Simulation summary

* bixbyite In2O3 [Ia-3], Rh on In's site, charge +1, spin 1/2, on the In site with 6 O at a mean 2.18 Å, about Ci symmetry, nucleus: In with 6 O at 2.13 to 2.27 Å, 3.34 Å from the atom with the most spin, mean of 2 alike: DD-PBE0 on HSE06 geometries ¹¹⁵In nuclear quadrupole coupling constant 157 MHz, local spin population from Voronoi analysis -0.001 electrons